r2SCAN linear response run on CaReO3 (R-3c) finished: magnon bandwidth from linear-response theory = 274 meV, Curie-Weiss temperature from linear response = -960 K, linear-response magnon speed = 94.4 km/s
r2SCAN linear response run on BaCoON (P3_1) finished: magnon bandwidth from linear-response theory = 413 meV, Curie-Weiss temperature from linear response = -1770 K, linear-response magnon speed = 145.0 km/s
r2SCAN linear response run on iron(III) fluoride (I4/mcm) finished: magnon bandwidth from linear-response theory = 78 meV, Curie-Weiss temperature from linear response = -660 K, linear-response magnon speed = 27.2 km/s [experimental value: FeF3 (R-3c): Curie-Weiss temperature -610 K (crystalline)]
r2SCAN linear response run on Li2PbOs2O7 (I4/mmm) finished: magnon bandwidth from linear-response theory = 242 meV, Curie-Weiss temperature from linear response = -882 K, linear-response magnon speed = 100.1 km/s
r2SCAN linear response run on K2RhF4 (I4/mmm) finished: magnon bandwidth from linear-response theory = 148 meV, Curie-Weiss temperature from linear response = -184 K, linear-response magnon speed = 43.9 km/s
r2SCAN linear response run on barium monoferrite (BaFe2S4) finished: magnon bandwidth from linear-response theory = 262 meV, Curie-Weiss temperature from linear response = -2500 K, linear-response magnon speed = 111.0 km/s, molecular-field Néel point from a linear-response calculation = 2170 K
r2SCAN linear response run on LiMnP (P4/nmm) finished: magnon bandwidth from linear-response theory = 199 meV, Curie-Weiss temperature from linear response = -922 K, linear-response magnon speed = 45.2 km/s
r2SCAN linear response run on Ca3Cu2O4Br2 (I4/mmm) finished: magnon bandwidth from linear-response theory = 557 meV, Curie-Weiss temperature from linear response = -311 K, linear-response magnon speed = 172.7 km/s